Crystal  Symmetry  System  Functional  Surface energy [J/m²]
BaMgS2(001) surface  Pnma, #62  6.9 Å film  GGA-PBEsol  0.57